Simulation summary

r2SCAN+rVV10 gives WSiO<sub>4</sub> (space group I4<sub>1</sub>md) a volume per atom of 9.3 Å³/atom.

PET-OMat-S (machine-learned potential) gives MgHg2ZnS4 (space group R3m) a volume per atom of 24.2 Å³/atom.